{"compound": "TiN(111) + 1 ML O (next-layer N sites) + 1/3 ML H (on O)", "system": "MoOF4 adsorbed, 0.93 nm² supercell", "method": "r2SCAN+rVV10", "remark": "not checked against measurements; crowded by its periodic images; the adsorbed molecule is an ion", "energy of molecular adsorption, with negative values meaning bound [eV]": -1.77}
{"compound": "near-interfacial O_i defect in an a-HfO2/a-InGaZn4O7 stack", "system": "0.5 Å into the amorphous InGaZn4O7 from interface 1, bonded to 1 Ga + 1 Hf + 1 O at charge 0, bonded to 1 Ga + 1 Hf + 2 Zn at charge -2", "method": "HSE06", "remark": "one site in one model; a metastable level; the glass itself may hold the carrier; this method missed its lab check", "(0/-1) charge transition level above the VBM of amorphous InGaZn4O7 [eV]": 2.21, "energy from the 0/-1 transition level up to the amorphous InGaZn4O7 CBM [eV]": 0.27, "(0/-1) charge transition level above the VBM of amorphous HfO2 [eV]": 1.91, "energy from the 0/-1 transition level up to the amorphous HfO2 CBM [eV]": 3.65, "(-1/-2) charge transition level above the VBM of amorphous InGaZn4O7 [eV]": 1.71, "energy from the -1/-2 transition level up to the amorphous InGaZn4O7 CBM [eV]": 0.76}
{"compound": "Re2Al", "space_group": "I4/mmm", "system": "0.2 at.% excess Re", "method": "RPBE + transition-state theory with r2SCAN vibrations", "remark": "the same calculation in r2SCAN missed its lab check on diffusion in compounds; a lower path may exist", "Arrhenius activation energy of the c-axis mass-transport diffusion coefficient of Al (not the tracer coefficient) at 300 °C [eV]": 5.86, "lg D of Al parallel to c at 100 °C, mass-transport diffusivity rather than tracer diffusivity, D in cm² s⁻¹": -79.8, "lg D of Al parallel to c at 300 °C, mass-transport diffusivity rather than tracer diffusivity, D in cm² s⁻¹": -52.2, "lg D of Al parallel to c at 400 °C, mass-transport diffusivity rather than tracer diffusivity, D in cm² s⁻¹": -44.6}
{"compound": "wurtzite GaN", "space_group": "P63mc", "system": "interstitial N, net spin 2 μB at charge +1 and 1 μB at charge 0", "method": "HSE06 + one-dimensional multiphonon theory", "remark": "from an extrapolated curve; depends on where the coupling is taken; such values missed their lab check badly, and real capture can be far faster", "direct non-radiative multiphonon capture cross-section for holes at room temperature, defect initially in charge state 0 [cm²]": 2.3e-18, "direct non-radiative multiphonon capture cross-section for holes at 150 K, defect initially in charge state 0 [cm²]": 8.2e-19, "direct non-radiative multiphonon capture cross-section for holes at 450 K, defect initially in charge state 0 [cm²]": 6.2e-18, "Cp (300 K, direct multiphonon capture, defect charge q = 0 before capture) [cm³/s]": 2.3e-11, "local Arrhenius activation energy of the cross-section for capturing a hole at charge 0, near 300 K [eV]": 0.06}
{"compound": "reaction Al(C2H5)2(EtCp)* → Al(C2H5)(EtCp)* + C2H5* on Al-terminated RuAl(100)", "method": "RPBE//rev-vdW-DF2", "activation energy (Ea) relative to the adsorbed reactant state [eV]": 0.44, "apparent activation energy relative to the gas-phase reactant [eV]": 0.54}
{"compound": "amorphous In-Ga-Zn oxide (In:Ga:Zn = 1:2:1)", "system": "Ga atom (bonded to 5 O at 1.83 to 1.99 Å), defect-free, quenched sample 1", "method": "LAK on r2SCAN geometries", "remark": "such values missed their lab check; a learned potential made the glass", "C_Q (e²qQ/h) of ⁷¹Ga [MHz]": 8.2}
{"compound": "H-decorated O vacancy near the interface of amorphous Al2O3 on amorphous InGaZn4O7", "system": "depth in a-InGaZn4O7 = 6.4 Å, relative to interface 1", "method": "HSE06", "remark": "one site in one model; shallow levels aren't counted; the passivant doesn't stay bonded at the defect; includes a wider rearrangement of the stack", "preferred charge state for a Fermi level at the valence band top of amorphous InGaZn4O7 [e]": 3, "most stable charge state when EF lies at the CBM of a-InGaZn4O7 [e]": 1}
{"compound": "β-Ga2O3 (C2/m) with F on 5.56% of the O sites (3.2×10²¹ cm⁻³)", "system": "periodic array of neutral dopants, site beside 3 Ga (1 of them tetrahedral), at the undoped r2SCAN lattice, site symmetry m, no spin-orbit coupling", "method": "r2SCAN", "remark": "not checked against measurements; another form is close in energy, and other methods may prefer it", "number of free electrons per dopant atom": 1}
{"compound": "wz-AlN:Be,Ge with 25% Be and 25% Ge as percentages of all cation sites", "system": "stress-free, Al24Be12Ge12N48 SQS supercell, one configuration", "method": "PBEsol", "remark": "the same calculation in HSE06 missed its lab check", "computed energy gap (counting any defect levels) [eV]": 2.6}
{"compound": "the reaction CF2O* → CFO* + F* on W(110)", "method": "harmonic transition-state theory on r2SCAN+rVV10//rev-vdW-DF2", "remark": "the same calculation in rev-vdW-DF2 missed its lab check on barriers; the saddle is mainly another motion than the bond's breaking", "decadic logarithm of the forward rate coefficient in s⁻¹ at 200 °C": 9.3, "decadic logarithm of the forward rate coefficient in s⁻¹ at 300 °C": 9.8, "decadic logarithm of the forward rate coefficient in s⁻¹ at 400 °C": 10.1, "log₁₀(k_−1/s⁻¹), reverse step, per site with θ = 1 for each reacting adsorbate, T = 300 °C": -7.8, "base-10 logarithm of the reactive sticking coefficient at 300 °C": 0.0}
{"compound": "amorphous Ta2O5 surface with an OH density of 4.7 nm⁻²", "system": "H2 adsorbed on a full inhibitor layer of butanethiol (bound by BuSH + OH* → C4H9S* + H2O; 3.1 per nm²), 1.27 nm² supercell", "method": "rev-vdW-DF2//r2SCAN+rVV10", "remark": "r2SCAN+rVV10 missed its lab check on layers' densities and losses; one patch of a glass that a learned potential made; the slab has a lower form", "energy of molecular adsorption, with negative values meaning bound [eV]": -0.04}
{"compound": "amorphous HfO2 surface with an OH density of 6.7 nm⁻²", "system": "reaction nPrCOOH → C4H7O2* + H* (by O-H scission; nPrCOOH = butanoic acid), in-plane cell area 1.19 nm², pressure of the gas 10 Pa", "method": "transition-state theory on rev-vdW-DF2//r2SCAN+rVV10", "remark": "this method missed its lab check on sticking probabilities; no saddle was found; one patch of a glass that a learned potential made; other bonds change too; the product can fall back, so it assumes a further step that takes 1 s", "log10 of the net rate per site in s⁻¹ at 150 °C, ignoring competing reactions": 2.3, "log10 of the net rate per site in s⁻¹ at 250 °C, ignoring competing reactions": -0.9, "log10 of the net rate per site in s⁻¹ at 350 °C, ignoring competing reactions": -3.1, "log10 of the net rate per site in s⁻¹ at 450 °C, ignoring competing reactions": -4.6}
{"compound": "gas-phase reaction TiCp2(OtBu)2 → TiCp2(OH)(OtBu) + Me2C=CH2", "method": "r2SCAN-D4//PBE0-D3(BJ)", "remark": "not checked against measurements", "reaction enthalpy ΔHr at T = 298 K [kJ/mol]": 60.6}
{"compound": "the product complex of the gas-phase reaction CH3CH2SH + Si(O)(OSiH3)3 → CH2CH2SH + Si(OH)(OSiH3)3", "system": "doublet; second reactant: a molecular model of a non-bridging oxygen, which is an Si-O radical; surface modeled: silica", "method": "PBE0-D3(BJ)//ωB97X-D3(BJ)", "remark": "not checked against measurements", "ΔH(298 K) relative to separated reactants [kJ/mol]": -118.7}
{"compound": "low-density SiO2 glass", "system": "reaction Si-O + HF → Si-F + H-O of one molecule with one Si-O bond, site selected as typical, Si–O distance 1.62 Å, first shell of 4 O for the attacked Si and 2 Si for the leaving O, Si–O–Si = 129°", "method": "PBE0-D3(BJ) on r2SCAN+rVV10 geometries", "remark": "the same calculation in r2SCAN+rVV10 missed its lab check on reaction energies; the glass is a bond-switching model", "reaction energy relative to the gas-phase molecule and the pristine glass (negative = exothermic) [eV]": 0.36}
{"compound": "As substituting for Si at the (114)[1-10] symmetric tilt grain boundary in C11b WSi2", "system": "one solute atom per 0.82 nm²", "method": "RPBE", "remark": "not checked against measurements", "solute-induced change in the work of separation per solute atom in the Rice-Wang model, solute staying where cleavage leaves it (negative = embrittling) [eV]": -0.29}
{"compound": "clean AlN(10-10)", "system": "reaction GaCl3(g) → GaCl2* + Cl* (dissociative adsorption; GaCl2 goes to the N atom and Cl to the Al atom) at two bonded surface atoms (bare Al and bare N), 1.23 nm² cell", "method": "r2SCAN+rVV10", "remark": "the saddle covers only a later part of the step; the saddle may be that of another motion", "d(Ga–N) at the TS (bond formed) [Å]": 1.94, "d(Cl–Al) at the TS (bond formed) [Å]": 2.16, "R(Ga-Cl) in the transition-state geometry, bond broken [Å]": 3.41, "lower bound on the imaginary mode frequency at the first-order saddle point [1/cm]": 19}
{"compound": "gaseous Mo(PMe3)2", "system": "name: bis(trimethylphosphine)molybdenum", "method": "ωB97M-V without VV10//ωB97X-D3(BJ)", "remark": "not checked against measurements", "mean electronic polarisability at zero frequency [Å3]": 36.2}
{"compound": "freestanding (100) film of orthorhombic TiO2 (brookite, space group Pbca) with a thickness of 6 cation layers", "system": "reference cell for hkl: 9.2 × 5.4 × 5.1 Å, adsorbate loading per face: 1 HF per 28 Å²", "method": "r2SCAN+rVV10", "remark": "not checked against measurements", "percent change in the distance between cation planes 1 and 2 with respect to the bulk (counting inward from each surface and averaging the two) [%]": -1.1, "percent change in the distance between cation planes 2 and 3 with respect to the bulk (counting inward from each surface and averaging the two) [%]": -0.1, "percent change in the distance between cation planes 3 and 4 with respect to the bulk (counting inward from each surface and averaging the two) [%]": -0.7}
{"compound": "gas-phase elimination of atomic chlorine from Se(SiH3)Cl⁺ yielding Se(SiH3)⁺", "method": "ωB97M-V//ωB97X-D3(BJ)", "remark": "not checked against measurements", "energy change on dissociation at 0 K [eV]": 2.69}
{"compound": "Si DB backed by three O atoms near the Si0.75Ge0.25(001)/SiO2 interface, Si0.75Ge0.25 strained to Si", "system": "3.6 Å into the amorphous SiO2 from interface 2, total charge 0, reaction: Si-H + HF → Si-F + H2", "method": "RPBE + transition-state theory with a kT/h prefactor", "remark": "one path at one site in one model; not checked against measurements", "log10 of the ZPE-corrected forward rate constant in s⁻¹ at 125 °C": -4.9, "log10 of the ZPE-corrected forward rate constant in s⁻¹ at 400 °C": 2.6}
{"compound": "a single Mo adatom on two layers of pseudomorphic Pt on Ru(0001)", "method": "r2SCAN+rVV10", "remark": "the adatom is metastable, as it's lower once it enters or rearranges the surface; functionals disagree on its spin; the added element's arrangement is assumed", "shortest distance to an Pt atom at the most stable adsorption site [Å]": 2.49, "zad − z_top(clean) at the lowest-energy site [Å]": 1.99, "Bader charge at the most stable site [e]": 0.93, "absolute Hirshfeld spin moment of the adatom at its most stable site [μ_B]": 2.68}
{"compound": "amorphous InGaZnO4", "system": "O atom (bonded to 1 In and 2 Ga; 2.91 Å from the defect) at an O vacancy (charge +2; the missing O was bonded to 2 In and 1 Ga; nearest metals In at 2.3 Å, Ga at 2.9 Å, In at 3.0 Å, Ga at 3.7 Å and Ga at 3.8 Å)", "method": "r2SCAN", "remark": "not checked against measurements; a learned potential made the glass; without the cell's charged background, about 0.2 eV higher per unit of positive charge; with the core hole its sign may differ", "initial-state oxygen 1s core-electron binding energy minus its mean value in the film without defects [eV]": 0.14, "O 1s binding energy shift in the initial-state approximation, relative to the same atom without the defect [eV]": 0.14}
{"compound": "antipolar orthorhombic (Pbca) Hf0.5Zr0.5O2", "system": "stress-free, one quasi-random Hf16Zr16O64 cell", "method": "r2SCAN+rVV10", "average AIM (Bader) charge of Hf [e]": 2.73, "average AIM (Bader) charge of Zr [e]": 2.69, "average AIM (Bader) charge of O [e]": -1.36}
{"compound": "Cu2 cluster on H-terminated Si(111) (one H per top Si atom)", "method": "r2SCAN+rVV10", "remark": "this method missed its lab check; reactions weren't searched for, so a lower one may exist", "relative energy of the surface-bond-cleaving geometry versus the lowest-lying intact geometry [eV]": -0.70}
{"compound": "free pair of neutral beryllium and fluorine atoms", "system": "lowest state identified, spin-unrestricted SCF", "method": "scalar-relativistic r2SCAN", "N↑ − N↓ at 0.6 Å separation": 1, "N↑ − N↓ at 0.7 Å separation": 1, "N↑ − N↓ at 0.8 Å separation": 1, "N↑ − N↓ at 0.9 Å separation": 1, "N↑ − N↓ at 1 Å separation": 1, "N↑ − N↓ at 1.1 Å separation": 1}
{"compound": "(0001) surface of β-Si3N4 with NH2 and NH coverages of 6.0 and 6.0 nm⁻²", "system": "N atom (in C6H16HfN2; bonded to 2 C and Hf; one of 2 alike) of the adsorbed product of the step N-H* + N-Hf(NEtMe)3* → (N)2Hf(NEtMe)2* + HNEtMe (earlier: Hf(NEtMe)4 binds at N-H and loses NEtMe as HNEtMe), coverage 0.67 × 10¹⁴ cm⁻²", "method": "r2SCAN ΔSCF on r2SCAN+rVV10 geometries", "remark": "not checked against measurements; the product may have lower forms", "N 1s CLS (reference: N bound to 2 C and 1 Hf in gas-phase TEMAHf) [eV]": -1.29, "N 1s initial-state shift vs. N bonded to 2 C and Hf in TEMAHf vapor [eV]": -0.51, "N 1s BE shift due to core-hole screening, relative to N coordinated by 2 C and Hf in gas-phase TEMAH [eV]": -0.78}
{"compound": "gas-phase reaction Al(C2H5)2(hfac) → AlH(C2H5)(hfac) + C2H4", "system": "hfac: hexafluoroacetylacetonate", "method": "ωB97M(2)//PBE0-D3(BJ)", "remark": "the same calculation in ωB97M-V missed its lab check on main-group barriers", "transition-state enthalpy relative to reactants at 298 K, one step [kJ/mol]": 222.1}
{"compound": "beryllium-doped Hf0.5Zr0.5O2 in the polar Pca2_1 phase, Be on 6.25% of cation sites with compensating V_O on 3.12% of O sites", "system": "zero stress, single Hf15Zr15Be2O62 SQS, single domain, axis 1 ∥ long axis, axis 3 ∥ P (fluorite reference)", "method": "HSE06", "remark": "not checked against measurements", "33 component of the piezoelectric stress tensor e [C/m2]": -0.56, "31 component of the piezoelectric stress tensor e [C/m2]": -1.18, "32 component of the piezoelectric stress tensor e [C/m2]": -0.94, "15 component of the piezoelectric stress tensor e [C/m2]": -0.07, "24 component of the piezoelectric stress tensor e [C/m2]": 0.64}
{"compound": "surface step N2H4* + Br* → NH2NH* + HBr* on an Mo(110) slab carrying 5.3 preadsorbed Br atoms per nm²", "system": "surface cell area 1.12 nm²", "method": "r2SCAN+rVV10//rev-vdW-DF2", "remark": "the same calculation in rev-vdW-DF2 missed its lab check on clean surfaces' barriers; the layer rearranges into a higher form than its reference, and a lower one may exist", "reverse activation barrier from the separately adsorbed products [eV]": 0.72}
{"compound": "amorphous sp²-bonded BN", "system": "one He atom, at one cell's lowest site, centred 3 Å from the nearest atom of the undisturbed glass, closest contact He to B 3.00 Å", "method": "r2SCAN on r2SCAN+rVV10 geometries", "remark": "not checked against measurements; the glass is a bond-switching model", "insertion energy (from the gas phase, negative when bound) [eV]": -0.01}
{"compound": "gas-phase reaction SiH3(NsBu2) + H2O → SiH3(OH) + HNsBu2", "method": "PBE0-D3(BJ)", "remark": "not checked against measurements", "reaction enthalpy ΔHr at T = 298 K [kJ/mol]": -39.1, "molar reaction entropy Δ_rS_m at 298 K and 1 bar [J/(mol K)]": 27}